Calculated properties

gaseous PBr2⁻, singlet, anion of: phosphorus dibromide; ωB97X-D3(BJ); P–Br distance (center to ligand) 2.300 Å; Br–P–Br angle 99 degrees
gaseous PBr3⁺, doublet, cation of: phosphorus tribromide; ωB97X-D3(BJ); P–Br distance (center to ligand) 2.111 Å; Br–P–Br angle 112 degrees